ordered WSe<sub>1.5</sub>Te<sub>0.5</sub> (P1), S atom occupying a Se lattice site (site 5 of 6), 1-in-12 replacement
functional: r2SCAN+D3(BJ)
substitutional energy: -0.52 eV

MnTiVSe4 (P1), Hf substituting for Ti, 1 in 4
functional: r2SCAN+rVV10
remark: doubtful: it includes the strain energy of another functional's geometry
substitutional energy: -0.47 eV

α-GeSe (Pnma), Br substituting for Se, 1 in 16
functional: rVV10
remark: doubtful
substitutional energy: 0.05 eV

Ti3NbGe5Si3 (P2), Bi substituting for Ge (next to 4 Ge, 1 Nb, 5 Si and 4 Ti), 1 in 15
functional: PET-OMAD-S (machine-learned potential)
substitutional energy: 1.72 eV

NbMo<sub>4</sub> (I4/m), Zr atom occupying a Nb lattice site, 1-in-5 replacement
functional: PET-OMAD-S (machine-learned potential)
substitutional energy: 0.23 eV

Ni<sub>5</sub>SiAs (P4/mmm), Ga atom occupying an As lattice site, 1-in-4 replacement
functional: PBEsol
substitutional energy: 0.09 eV

ZrTi<sub>2</sub>Sn<sub>2</sub>S<sub>10</sub> (P3m1), N atom occupying a S lattice site (site 6 of 10), 1-in-30 replacement
functional: r2SCAN+D3(BJ)
remark: doubtful
substitutional energy: 2.83 eV

BaSrAg<sub>2</sub>Sb<sub>2</sub> (P-3m1), As atom occupying a Sb lattice site, 1-in-8 replacement
functional: mBEEF
remark: doubtful: it includes the strain energy of another functional's geometry
substitutional energy: 0.07 eV

cubic perovskite BaNbO<sub>3</sub>, La atom occupying a Nb lattice site, 1-in-7 replacement
functional: OFR2
remark: doubtful: it includes the strain energy of another functional's geometry
substitutional energy: -0.45 eV

Sr<sub>4</sub>RuMnO<sub>8</sub> (Cmmm), S atom occupying an O lattice site (next to 1 Mn), 1-in-16 replacement
functional: r2SCAN
remark: not the ground state; doubtful
substitutional energy: 2.37 eV

ordered Ge<sub>1.5</sub>Si<sub>2.5</sub>C<sub>3</sub> (P1), S atom occupying a C lattice site (site 6 of 6), 1-in-12 replacement
functional: LDA
remark: doubtful: it includes the strain energy of another functional's geometry
substitutional energy: 1.57 eV

Na<sub>2</sub>GeS<sub>3</sub> (P2<sub>1</sub>/c), O atom occupying a S lattice site (5-fold site), 1-in-12 replacement
functional: r2SCAN+D3(BJ)
substitutional energy: -1.14 eV

AgTeO<sub>3</sub> (P2<sub>1</sub>/m), Br atom occupying a Te lattice site (6-fold site), 1-in-8 replacement
functional: SevenNet-0 (machine-learned potential)
substitutional energy: 5.38 eV

Y<sub>2</sub>Pd<sub>5</sub>Cu<sub>5</sub> (Pmmm), Sr atom occupying an Y lattice site (18-fold site), 1-in-4 replacement
functional: HSE06
remark: doubtful: it includes the strain energy of another functional's geometry
substitutional energy: 0.97 eV

wolframite NiWO<sub>4</sub>, Ga atom occupying a W lattice site, 1-in-4 replacement
functional: r2SCAN+rVV10
remark: not the ground state
substitutional energy: 5.70 eV

Pb<sub>7</sub>S<sub>5</sub>Se<sub>2</sub> (C2/m), In atom occupying a Pb lattice site (site 1 of 4), 1-in-21 replacement
functional: PBEsol
substitutional energy: 0.54 eV

ZnSnPSb (I212121), O substituting for P, 1 in 8
functional: HSE06
substitutional energy: -0.05 eV

Y<sub>2</sub>FePt<sub>3</sub>Si<sub>4</sub> (C222), La atom occupying an Y lattice site, 1-in-6 replacement
functional: PBEsol
substitutional energy: 0.20 eV

Hf3NiSi3 (C2/m), Co substituting for Ni, 1 in 6
functional: SevenNet-l3i5 (machine-learned potential)
substitutional energy: 0.02 eV

Hf<sub>2</sub>ZrTiS<sub>8</sub> (P1), As atom occupying a S lattice site (site 8 of 8), 1-in-16 replacement
functional: BEEF-vdW
remark: doubtful: it includes the strain energy of another functional's geometry
substitutional energy: 2.72 eV

AgCuZnGeTe<sub>4</sub> (I-4), Pb atom occupying an Ag lattice site, 1-in-4 replacement
functional: optPBE-vdW
substitutional energy: 0.51 eV

Ag<sub>2</sub>SbAlTe<sub>4</sub> (I-4), Zn atom occupying an Ag lattice site (site 2 of 2), 1-in-10 replacement
functional: SCAN+rVV10
remark: doubtful: it includes the strain energy of another functional's geometry
substitutional energy: 0.04 eV

CoGaGe (Pnma), Ir atom occupying a Co lattice site, 1-in-8 replacement
functional: HSE06
substitutional energy: -0.92 eV

ordered In<sub>0.75</sub>Al<sub>0.25</sub>N (P3m1), Pb atom occupying an In lattice site (site 1 of 6), 1-in-18 replacement
functional: r2SCAN
substitutional energy: 2.17 eV